Calculated properties

Crystal	Symmetry	Functional	Remark	Mixing energy relative to ZrTiO₄ and ZrSnO₄ in the I-4m2 structure [meV atom⁻¹]
Zr₂TiSnO₈	C222	HSE12	doubtful: it includes the strain energy of another functional's geometry	0.266